We ran r2SCAN+rVV10 on monoclinic In1 S1 Sb1 (Cm, monoclinic) and found that its second-order elastic constant C46 is 7.4 GPa. We ran r2SCAN on TiCo4Si2 (P42/mnm) and found that its free-carrier plasma energy without interband screening is 3.02 eV, its lowest plasmon energy is 19.24 eV, its solar absorptance at zero transmittance is 41 %, its visible transmittance T_vis at a film thickness of 10 nm is 17 %, its width of the hyperbolic region is 0.00 eV and its ⟨ε_2^inter⟩ (800–2500 nm) is 39. We ran r2SCAN on tetragonal intermetallic IrAgIn4 (I4/mcm, tetragonal) and found that its N(E_F) with SOC is 0.49 per eV per atom. When hexagonal intermetallic TiCuSn (P63/mmc, hexagonal) is calculated with r2SCAN, the titanium 3d occupation number per atom is 3.0, the titanium 3d band centre (filled states only, Fermi level at zero) is -1.71 eV, the copper 3d occupation number per atom is 9.7, the copper 3d band centre (filled states only, Fermi level at zero) is -3.75 eV, the tin 5s occupation number per atom is 1.4 and the tin 5s band centre (filled states only, Fermi level at zero) is -8.56 eV. When rhombohedral barium strontium chromium oxide BaSrCr2O8 (R-3, rhombohedral) is calculated with r2SCAN, the average Bader charge of Ba is 1.69 e, the average Bader charge of Sr is 1.72 e, the average Bader charge of Cr is 2.16 e and the average Bader charge of O is -0.97 e. We ran r2SCAN+U on trigonal barium strontium nickel fluoride BaSrNiF6 (P-31c, trigonal) and found that its m_e* in the ab plane is 35 m_e and its electron mass parallel to the c-axis is 24 m_e. We ran r2SCAN+rVV10 on orthorhombic intermetallic Ba4Ir (Cmmm, orthorhombic) and found that its modulus of rigidity is 4.9 GPa, its E-modulus is 12.8 GPa, its Poisson's ratio σ is 0.31, its density is 4.80 g/cm^3, its bulk modulus B is 10.5 GPa and its universal anisotropy factor A_U is 5.5. When orthorhombic intermetallic ZrAuZn2 (Cmcm, orthorhombic) is calculated with r2SCAN, the EFG V_zz (Zr) is 2.55 ×10²¹ V/m², the η_Q(Zr) is 0.99, the abs(C_Q) for Zr is 10.8 MHz, the highest Zr NQR frequency is 2.88 MHz, the EFG V_zz (Zn) is 1.46 ×10²¹ V/m² and the η_Q(Zn) is 0.28.